DFT results

Compound, Symmetry, System, Theory, Result, experimental value
orthorhombic BeK4P2, "Fdd2, #43", -, r2SCAN, formation energy -0.48 eV/atom, -
tetragonal Pt2BiO4, "I41/a, #88", -, r2SCAN, calculated band gap 0.00 eV, -
trigonal ordered Zr0.25Ti0.75Mn2, "P3m1, #156", -, PBEsol, volume 12.6 Å³/atom, -
monoclinic NiTi2Ge2, "C2/m, #12", -, r2SCAN, calculated band gap 0.00 eV, -
monoclinic Ga2Mg2O5, "C2, #5", -, r2SCAN, energy above competing phases 28 meV/atom; cohesive energy 5.08 eV/atom, -
monoclinic VNaF5, "C2/c, #15", -, r²SCAN+U, density 2.86 g/cm³; energy above competing phases -10 meV/atom, -
tetragonal GaMn6Ge, "P4/mmm, #123", -, revTPSS, net magnetic moment 0.34 μB/atom, -
rhombohedral Al4AcLa3O12, "R-3c, #167", -, HSE06, density 7.15 g/cm³; energy above competing phases 6 meV/atom, -
orthorhombic CoFeLu2C2, "Pmmm, #47", -, r2SCAN, density 9.31 g/cm³; cohesive energy 5.90 eV/atom; states at Fermi level 0.388 per eV per atom, -
triclinic PtAg4Se3, "P-1, #2", -, r²SCAN+rVV10, net magnetic moment 0.00 μB/atom, -
tetragonal TiCoBiLa2N3, "P4/nmm, #129", -, PBEsol, calculated band gap 0.00 eV, -
hexagonal TaC, "P63/mmc, #194", nonmagnetic calculation, r2SCAN, density 14.44 g/cm³; cohesive energy 8.45 eV/atom; states at Fermi level 0.332 per eV per atom, "TaC (B1, Fm-3m): cohesive energy = 1635 kJ/mol; TaC (cubic, Fm-3m): density = 14.5 g/cm³ (293 K)"
monoclinic Sn5ZnSr, "C2/m, #12", -, r2SCAN, volume 30.8 Å³/atom, -
YCoSi2, Cmcm, "element: Si, hole: whole", "r²SCAN, with a whole hole", first inflection of the Si K edge with a whole hole 1838.8 eV; first peak of the Si K edge with a whole hole 1844.6 eV; cross-section at the first peak of the Si K edge with a whole hole 0.174 Mb; tallest peak of the Si K edge with a whole hole 1844.6 eV, -
monoclinic Cu5Ca2O7, "P2/m, #10", -, r²SCAN+U+rVV10, largest atomic moment 0.62 μB; magnetisation 0.00 T, -
rhombohedral Bi4Sn2AuNi, "R-3m, #166", -, r²SCAN+rVV10, density 10.49 g/cm³; energy above competing phases 169 meV/atom; cohesive energy 3.17 eV/atom; states at Fermi level 0.49 per eV per atom, -